Calculated properties

| Formula | Case | Functional | Remark | Core-level Zr 3d5/2 binding energy (from the vacuum level of the adsorbate-free surface, calibrated to one measured line) [eV] |
|---|---|---|---|---|
| hydroxylated monoclinic ZrO2(-111), with 4.5 bridging OH per nm² | surface Zr atom (bonded to 7 O and H; 1.7 Å below the adsorbate-free surface's top heavy atom) beside intact adsorbed trisilylamine, coverage 0.75 per nm² | PBEsol ΔSCF on r2SCAN+rVV10 geometries | its lab check passed, but had no case like this; its calibration, in a metal, may not carry over; less sure for a transition metal in a compound | 185.87 |